Computed values

At the rev-vdW-DF2 level, an ordered monolayer of the carboxylic acid C9H18O2 (R-COOH → RCOO* + H*, R = octyl, H* on a surface anion) on bare m-ZrO2(001) surface (surface density 2.48 molecules per nm², 2 in each cell) (remark: not checked against measurements; the surface may rebuild to a lower form; includes a rearrangement of the surface) shows a grafting energy per molecule from the vapour onto the ungrafted surface (favourable when negative) of -2.93 eV and an area-normalised energy of reaction between the uncoated substrate and the vapour (negative when exothermic) of -7.3 eV/nm².
According to optB88-vdW on rev-vdW-DF2 geometries, an ordered monolayer of the sulfonic acid C6H6O3S (R-SO3H → RSO3* + H*, R = phenyl, H* on a surface anion) on bare m-HfO2(001) surface (surface density 3.79 molecules per nm², 2 in each cell) (remark: not checked against measurements; the surface may rebuild to a lower form) has a grafting energy per molecule from the vapour onto the ungrafted surface (favourable when negative) of -3.19 eV.
At the optB88-vdW on rev-vdW-DF2 geometries level, an ordered monolayer of the amine C4H11N (R-NH2 → RNH2*, R = butyl) on pristine TiN(100) (surface density 3.2 molecules per nm², 2 in each cell) (remark: not checked against measurements) shows a grafting energy per molecule from the vapour onto the ungrafted surface (favourable when negative) of -1.37 eV.
At the BEEF-vdW on rev-vdW-DF2 geometries level, an ordered monolayer of the amine C4H11N (R-NH2 → RNH2*, R = butyl) on clean wz-ZnO(10-10) surface (surface density 4.47 molecules per nm², 3 in each cell) (remark: not checked against measurements) shows a grafting energy per molecule from the vapour onto the ungrafted surface (favourable when negative) of -1.17 eV.
At the optB88-vdW on rev-vdW-DF2 geometries level, an ordered monolayer of the phosphonic acid C6H2F5O3P (R-PO(OH)2 → RPO3H* + ½ H2, R = pentafluorophenyl) on bare Ag(111) (2.78 molecules per nm², 1 per cell) (remark: not checked against measurements) shows a grafting energy per molecule from the vapour onto the ungrafted surface (favourable when negative) of -1.65 eV.
According to BEEF-vdW on rev-vdW-DF2 geometries, an ordered monolayer of the phosphonic acid C12H27O3P (R-PO(OH)2 → RPO3* + H2, R = dodecyl) on pristine (111) facet of Rh (surface density 3.22 molecules per nm², 1 in each cell) (remark: not checked against measurements) has a grafting energy per molecule from the vapour onto the ungrafted surface (favourable when negative) of -1.02 eV and a work function of the surface without the monolayer of 5.37 eV.
At the BEEF-vdW on rev-vdW-DF2 geometries level, an ordered monolayer of the amine C8H19N (R-NH2 → RNH2*, R = octyl) on clean β-Ga2O3(010) slab (surface density 1.46 molecules per nm², 1 in each cell) (remark: not checked against measurements; the uncoated surface has a lower, rebuilt form) shows a grafting energy per molecule from the vapour onto the ungrafted surface (favourable when negative) of -2.19 eV.
At the optB88-vdW on rev-vdW-DF2 geometries level, an ordered monolayer of the phosphonic acid C8H19O3P (R-PO(OH)2 → RPO3H* + ½ H2, R = octyl) on pristine (111) facet of Ni (surface density 3.85 molecules per nm², 1 in each cell) (remark: not checked against measurements) shows a grafting energy per molecule from the vapour onto the ungrafted surface (favourable when negative) of -2.36 eV.
At the optB88-vdW on rev-vdW-DF2 geometries level, an ordered monolayer of the phosphonic acid C11H26NO3P (R-PO(OH)2 → RPO3H* + ½ H2, R = 11-aminoundecyl) on pristine (111) facet of Pt (surface density 5 molecules per nm², 1 in each cell) (remark: not checked against measurements; includes a rearrangement of the surface) shows a grafting energy per molecule from the vapour onto the ungrafted surface (favourable when negative) of -2.28 eV.
According to rev-vdW-DF2, an ordered monolayer of the carboxylic acid C7H5F9O2 (R-COOH → RCOO* + H*, R = 1H,1H,2H,2H-perfluorohexyl, H* on a surface anion) on pristine α-Al2O3(0001) (surface density 2.04 molecules per nm², 2 in each cell) (remark: not checked against measurements; includes a rearrangement of the surface; a surface atom has sunk, which raises the work function, and another form may be as low) has a grafting energy per molecule from the vapour onto the ungrafted surface (favourable when negative) of -2.88 eV and an area-normalised energy of reaction between the uncoated substrate and the vapour (negative when exothermic) of -5.9 eV/nm².
At the BEEF-vdW on rev-vdW-DF2 geometries level, an ordered monolayer of the alkyne C20H38 (R-C≡CH → RCC* + ½ H2, R = octadecyl) on bare Co(0001) (4.76 molecules per nm², 1 per cell) (remark: not checked against measurements) shows a grafting energy per molecule from the vapour onto the ungrafted surface (favourable when negative) of -2.49 eV and a work function of the surface without the monolayer of 5.14 eV.
According to BEEF-vdW on rev-vdW-DF2 geometries, an ordered monolayer of the thiol C6H5F9S (R-SH → RS* + H*, R = 1H,1H,2H,2H-perfluorohexyl, H* on a surface anion) on unpassivated (110) face of rutile-structured SnO2 (surface density 1.86 molecules per nm², 2 in each cell) (remark: not checked against measurements; sensitive to the slab's thickness) has a grafting energy per molecule from the vapour onto the ungrafted surface (favourable when negative) of -1.99 eV.
According to rev-vdW-DF2, an ordered monolayer of the carboxylic acid C5H10O2 (R-COOH → RCOO* + H*, R = butyl, H* on a surface anion) on bare MgO(100) (4.55 molecules per nm², 2 per cell) (remark: not checked against measurements) has a grafting energy per molecule from the vapour onto the ungrafted surface (favourable when negative) of -1.72 eV and an area-normalised energy of reaction between the uncoated substrate and the vapour (negative when exothermic) of -7.8 eV/nm².
According to BEEF-vdW on rev-vdW-DF2 geometries, an ordered monolayer of the carboxylic acid C7H5F9O2 (R-COOH → RCOO* + ½ H2, R = 1H,1H,2H,2H-perfluorohexyl) on pristine RuAl(110) (surface density 3.19 molecules per nm², 2 in each cell) (remark: not checked against measurements; r2SCAN+rVV10's magnetism here may be an artefact) has a grafting energy per molecule from the vapour onto the ungrafted surface (favourable when negative) of -1.52 eV and a work function of the surface without the monolayer of 4.91 eV.
At the optB88-vdW on rev-vdW-DF2 geometries level, an ordered monolayer of the carboxylic acid C13H10O2 (R-COOH → RCOO* + H*, R = biphenyl-4-yl, H* on a surface anion) on pristine GaN(10-10) (surface density 4.06 molecules per nm², 2 in each cell) (remark: not checked against measurements) shows a grafting energy per molecule from the vapour onto the ungrafted surface (favourable when negative) of -4.20 eV.
At the r2SCAN+rVV10 on rev-vdW-DF2 geometries level, an ordered monolayer of the alkyne C8H6 (R-C≡CH → RCC* + ½ H2, R = phenyl) on bare Ta(110) (3.72 molecules per nm², 2 per cell) (remark: not checked against measurements) shows a grafting energy per molecule from the vapour onto the ungrafted surface (favourable when negative) of -4.72 eV and a work function of the surface without the monolayer of 5.01 eV.